Simulation summary

Cd3HgF8 (Pm) was studied in HSE06 (remark: doubtful: it includes the strain energy of another functional's geometry), where its energy of mixing from HgF2 and CdF2 in the Pnma structure equals 1.181 meV/atom.